First-principles data

Crystal, System, Theory, Remark, ΔE_inc (negative if favourable) [eV]
adsorbate-free Si(001)-(2×1) strained biaxially by +3.0% in the surface plane, "reaction Bi (adatom) + Si (top layer) → Bi (top layer) + Si (adatom) (incorporation of an adatom), in-plane supercell area 2.51 nm²", rev-vdW-DF2//r2SCAN+rVV10, not checked against measurements; a bare dimer is flat rather than buckled in some state; on this stretched face a flat dimer may be lower, -0.12
clean AlAs (110), "reaction Mg (adatom) + Al (top layer) → Mg (top layer) + Al (adatom) (incorporation of an adatom), in-plane supercell area 1.36 nm²", r2SCAN+rVV10, not checked against measurements, -0.28
adsorbate-free Si(001)-(2×1) strained biaxially by −3.0% in the surface plane, "reaction S (adatom) + Si (top layer) → S (top layer) + Si (adatom) (incorporation of an adatom), in-plane supercell area 2.22 nm²", HSE06-D3(BJ)//r2SCAN+rVV10, not checked against measurements, 0.23